Simulation summary

the gas-phase ion-pair formation e⁻ + Zn(CF3)2 → Zn(CF3)⁺ + CF3⁻ + e⁻ by r2SCAN-D4//ωB97X-D3(BJ) (remark: not checked against measurements) → thermochemical threshold energy at 0 K 9.55 eV
wurtzite BeO (space group P6$_{3}$mc), Hf dopant on a Be site ($\mathrm{Hf_{Be}}$), at the chemical-potential limit giving the lowest formation energy, Δμ(Hf) = -0.06 eV, Δμ(Be) = -0.28 eV (elemental references) by r2SCAN with HSE06 band edges (remark: not converged with the cell's size; an unsure finite-size correction; not checked against measurements) → formation energy with Fermi level at valence band top (charge +2) -4.76 eV, formation energy with Fermi level at valence band top (charge -3) 32.87 eV, formation energy with Fermi level at valence band top (charge -4) 41.60 eV, formation energy with Fermi level in mid gap 4.80 eV
individual gold atom on a bare (0001)-oriented alpha-Al$_{2}$O$_{3}$ substrate, non-reacted adsorption configuration by PBEsol (remark: the same calculation in r2SCAN+rVV10 missed its lab check) → binding energy against the free atom (positive if bound) 1.01 eV
the reaction CH3C(C)CHC(C)CH3* → CH3C(C)CHC(C)CH2* + H* on Ru(0001) by harmonic transition-state theory on optB88-vdW//rev-vdW-DF2 (remark: the same calculation in rev-vdW-DF2 missed its lab check on barriers) → log10 of the forward rate constant in s⁻¹ (200 °C) 2.4, log10 of the forward rate constant in s⁻¹ (300 °C) 4.2, log10 of the forward rate constant in s⁻¹ (400 °C) 5.5, log10 of the backward rate constant in s⁻¹ (300 °C, per site at unit coverages) 5.4
germanium (space group Fd-3m) with a substitutional tellurium concentration of 1.4×10²¹ atoms/cm³ (3.12 at.%), periodic dopants in charge state q = 0, undoped lattice parameters from r2SCAN, w/o SOC, CB edge taken as E$_{c}$(L) by LAK on r2SCAN geometries (remark: not checked against measurements) → shift on doping of the lowest level into which the conduction band edge splits -0.538 eV, spectral weight of the lowest level into which the conduction band edge splits 22 %, shift on doping of the second-lowest level into which the conduction band edge splits -0.097 eV, spectral weight of the second-lowest level into which the conduction band edge splits 74 %
amorphous In-Ga mixed oxide with a molar In-to-Ga ratio of 1:2, O vacancy (charge +1; the missing O was bonded to 1 In and 3 Ga; nearest metals In at 2.0 Å, Ga at 2.1 Å, Ga at 2.2 Å, Ga at 2.4 Å and Ga at 3.1 Å) by HSE06 on r2SCAN geometries (remark: not checked against measurements; a learned potential made the glass; this form is never the stable one in HSE06) → standard deviation of the whole ESR pattern from In, Ga and H hyperfine splittings 522.9 mT, standard deviation of the whole ESR pattern from In, Ga and H hyperfine splittings (without the nucleus that adds most) 15.9 mT, participation ratio of the spin (as a share of a cell of about 180 atoms) 0.030
a-BN with sp² hybridization, one Ar atom, static structure, most stable location in one simulation box, center-to-nearest-atom distance in undisturbed glass: 3.15 Å, shortest contact: Ar···B 3.16 Å by r2SCAN+rVV10 (remark: the glass is a bond-switching model) → Bader charge of Ar -0.02 e, largest displacement of an atom of the glass 0.04 Å, strain energy of the glass 0.01 eV
SnF$_{4}$(001), reaction Sn(PMe3)2* + 4 F* → Sn vacancy + SnF4(PMe3)2(g) at a top Sn atom (originally bonded to 6 F), A = 1.65 nm² per surface cell by ωB97M-V//r2SCAN+rVV10 (remark: not checked against measurements; a state may be metastable) → desorption energy of the etch product 3.95 eV
alpha-quartz O$_{2}$Si (space group P3$_{2}$21), Hg dopant on a Si site ($\mathrm{Hg_{Si}}$), ground-state structure at each charge state q by r2SCAN (remark: the supercell may bias an open shell's anisotropy; not checked against measurements) → slope of the formation energy with tensile biaxial strain in the (001) plane (charge -1, Fermi level at the valence band top) -123 meV/%, slope of the formation energy with tensile strain under uniaxial stress along [100] (charge -1, Fermi level at the valence band top, minimum over orientations) -64 meV/%, slope of the formation energy with tensile strain under uniaxial stress along [100] (charge -1, Fermi level at the valence band top, maximum over orientations) -26 meV/%
amorphous InGaZnO4, Zn atom (bonded to 5 O; 3.16 Å from the defect) at interstitial H (charge -1; as H on metal; nearest metals Ga at 1.6 Å, Zn at 1.8 Å, Zn at 2.9 Å, Zn at 3.2 Å and Zn at 3.3 Å) by r2SCAN (remark: not checked against measurements; a learned potential made the glass; the structure isn't a minimum in HSE06; usually not the lowest form at this charge; without the cell's charged background, about 0.2 eV higher per unit of positive charge; with the core hole its sign may differ) → initial-state Zn 1s binding-energy shift (relative to its element's mean in the defect-free film) -0.10 eV, initial-state Zn 1s binding-energy shift (relative to the same atom without the defect) -0.14 eV
Si$_{2}$W (space group I4/mmm), off-center substitutional P at the W site by r2SCAN → relaxation volume (225-site supercell) 6.6 Å³, distance from the defect atom to the nearest Si atom 2.26 Å, displacement of the P defect atom from the center of its site 0.72 Å, Bader charge of the P defect atom -1.41 e
SiH$_{3}$ adlayer on Si-terminated NbSi$_{2}$(10$\bar{1}$2), lateral cell area: 1.53 nm² by optB88-vdW//rev-vdW-DF2 (remark: not checked against measurements) → mean formation energy per adsorbate (0.7 per nm², against SiH4(g) and H2(g)) -0.76 eV, mean formation energy per adsorbate (2.6 per nm², against SiH4(g) and H2(g)) -0.85 eV, mean formation energy per adsorbate (3.9 per nm², against SiH4(g) and H2(g)) -0.80 eV, mean formation energy per adsorbate (5.2 per nm², against SiH4(g) and H2(g)) -0.76 eV, mean formation energy per adsorbate (6.5 per nm², against SiH4(g) and H2(g)) -0.63 eV, mean formation energy per adsorbate (7.8 per nm², against SiH4(g) and H2(g)) -0.48 eV